- gaseous CoCp(CO)(NMe3)⁺, doublet, cation of: carbonyl(cyclopentadienyl)(trimethylamine)cobalt: B2GP-PLYP-D3(BJ)//ωB97X-D3(BJ) (remark: spin-contaminated) change in electronic energy from doublet to quartet 0.65 eV
- gaseous MnCp(CO)2(N2)⁺, doublet, cation of: dicarbonyl(cyclopentadienyl)(dinitrogen)manganese: r²SCAN-D4//ωB97X-D3(BJ) change in electronic energy from doublet to quartet 0.88 eV, ΔEel(sextet − doublet) 1.54 eV
- gaseous Ru(CO)(tBu-dad)⁻, doublet, anion of: carbonyl(1,4-di-tert-butyl-1,4-diazabutadiene)ruthenium: B2GP-PLYP-D3(BJ)//ωB97X-D3(BJ) change in electronic energy from doublet to quartet 0.20 eV